## SiO$_2$/Si(001) (model 2), Si atom (bonded to 3 Si at 2.28 to 2.35 Å; 0.0 Å from the defect's centre; 1.2 Å into the Si from the interface) at a Si dangling bond (backed by three Si, a centre of the Pb family) (charge -1; 1.2 Å into the Si from the interface) in a stack
PBEsol ΔSCF on HSE06 geometries results
remark: atoms' shifts narrowly missed their lab check; one small model of the interface; the frozen core made Si's shifts 12% too large in test molecules
silicon 2p core-electron binding energy relative to its average inside the Si with the defect absent: -1.31 eV
Si 2p initial-state shift with respect to the average binding energy in the interior of the silicon without the defect: -1.35 eV
core-hole relaxation contribution to the Si 2p photoelectron binding-energy shift, with zero at the mean line inside the defect-free silicon: 0.04 eV